Simulation summary

formula  space group  functional  energy of mixing from Pd and Au in the Fm-3m structure [meV/atom]
L12 PdAu3  Pm-3m  EAM (force field)  -28.46